DFT results

According to GGA-PBEsol, Pb1 Te2 Zn1 [P-4m2] has a lowest zone-centre optic mode frequency (negative when imaginary) of 30.15 cm⁻¹.